First-principles data

compound; space group; system; theory; remark; result
Ca3ZnF8; Cmmm; -; PET-MAD-S 1.6 (machine-learned potential); -; formation enthalpy -3.80 eV/atom
stishovite (SiO2); -; under 1.5 GPa; DFT (PBE); doubtful; H − H(Fd-3m) 98.73 meV/atom
ordered Sn0.5Ge0.5N; Ima2; +1% isotropic strain within the (001) plane; PW91; -; calculated VBM–CBM gap 0.72 eV
ordered Mg0.25Hg0.75Se; Pm; -; DFT (PBEsol); -; first-shell ⟨d⟩ at the Se site 2.629 angstrom
Mo3SnTe8; -; two-dimensional (2D) nanosheet; PBE+D3(BJ); -; "unit cell dimension a 3.503 angstrom; b 6.259 angstrom; average distance from each atom to its closest neighbor 2.778 angstrom; thickness d from the bottommost to the topmost atom 11.30 angstrom"
MnPtPdNi5; Pmmm; -; DFT (PBEsol); -; formation enthalpy -0.04 eV/atom
Mn2SnTiO6; R3; -; LAK; -; net magnetic moment μ 0.00 Bohr magnetons per atom
AuCl; -; two-dimensional (2D) nanosheet; DFT (LDA); -; calculated VBM–CBM gap 1.96 eV
ZrVP; Pnma; -1% isotropic strain within the (100) plane; DFT (r2SCAN); -; "mean density of states in a window of roughly ±0.4 eV centred on E_F 0.452 states/eV per atom; energy difference ΔE with respect to the unstrained lattice 3.457 meV/atom; mean in-plane stress σ_∥ (positive = tensile) -3.503 GPa"
cubic perovskite CsCdF3; -; +3% isotropic strain within the (111) plane; DFT (r2SCAN); doubtful; hole conductivity effective mass (directional harmonic mean) 1.133 m_e
Fe3Co3Si2; R3m; -1% isotropic strain within the (0001) plane; DFT (LDA); -; "mean density of states in a window of roughly ±0.2 eV centred on E_F 0.827 states/eV per atom; spin polarization near the Fermi level -37.33 %; largest atomic spin magnetic moment 2.460 Bohr magnetons; energy difference ΔE with respect to the unstrained lattice 3.504 meV/atom; mean in-plane stress σ_∥ (positive = tensile) -5.362 GPa"
LaAgO2; P63/mmc; -; DFT (PBE); -; "unit cell dimension a 3.836 angstrom; lattice parameter c 12.36 angstrom; ρ 5.876 g/cm³; average distance from each atom to its closest neighbor 2.151 angstrom; smallest first-neighbour distance of lanthanum 2.446 angstrom; longest La–neighbour distance in the first coordination sphere 2.446 angstrom"